Computed values

- amorphous In-Ga oxide (In:Ga = 1:2), H atom (neighbours In at 1.84 Å (which has 5 O), Ga at 2.15 Å (4 O); nearest O at 2.59 and 2.72 Å) at interstitial H (charge -1; as H on metal; nearest metals In at 1.8 Å, Ga at 2.1 Å, Ga at 3.1 Å, Ga at 3.4 Å and Ga at 3.7 Å): LAK on r²SCAN geometries (remark: such values missed their lab check, which had only other elements; a learned potential made the glass; usually not the lowest form at this charge) C_Q(²H) 0.058 MHz, asymmetry parameter of the nuclear quadrupole interaction 0.08
- the gas-phase reaction Ti(OEt)4 + H2 → TiH(OEt)3 + EtOH: CCSD(T)//PBE0-D3(BJ) (remark: not checked against measurements) heat of reaction at 298 K (ΔH, negative if exothermic) 142.3 kJ mol⁻¹
- monoclinic (P21/c) ZrO2 with Sc on 6.25% of the cation sites and compensating vacancies on 1.56% of the O sites, clamped to the polar phase's (001) plane at +3% biaxial strain, in its own lowest orientation, one quasi-random Zr30Sc2O63 cell: r²SCAN+rVV10 average Born effective charge of Sc 3.90 e, average Born effective charge of Zr 5.26 e, average Born effective charge of O -2.63 e
- adsorbed AlH2(CH3) on Al-terminated Al3Ti(110): detailed balance with unit sticking on optB88-vdW//rev-vdW-DF2 (remark: the same calculation in rev-vdW-DF2 missed its lab check on binding energies) log10(kd/s⁻¹) for desorption at 200 °C -1.9, log10(kd/s⁻¹) for desorption at 300 °C 1.4, log10(kd/s⁻¹) for desorption at 400 °C 3.8
- otherwise clean Si(001)-2×1 in which one Sb atom replaces the first atom's dimer partner, reaction H* + H* → H2(g) (recombinative desorption) at neighbouring atoms of two dimers in one row (Si-H and Si-H), 2.36 nm² surface cell: r²SCAN+rVV10 (remark: a bare dimer is flat rather than buckled in some state) ZPE contribution to the activation energy -0.10 eV, ZPE contribution to the reaction energy, taken to the separated products -0.16 eV
- dissociative electron ionisation of an isolated WClBr molecule giving neutral WCl, Br⁺ and 2 outgoing electrons: CCSD(T)//ωB97X-D3(BJ) (remark: not checked against measurements; a ground state's spin is unsure) thermochemical reaction threshold ΔE(0 K) 15.54 eV
- (0001)-oriented wurtzite AlN between short-circuited aluminum-terminated CoAl(001) electrodes, tFE = 8 cation layers, CoAl (CsCl type) strained to match the FE, single domain, abrupt metal/FE interfaces: PBEsol on r²SCAN+rVV10 geometries (remark: not checked against measurements) out-of-plane electric field E_film (negative if opposed to the polarization P) 6.0 MV/cm
- reaction Ti(N(CH3)2)(NH2)* → Ti(N(CH3)2)* + NH2* on N/Ti-terminated TiN(100): RPBE//rev-vdW-DF2 (remark: this method puts whole depositions too far uphill) reaction energy with each species adsorbed separately 1.79 eV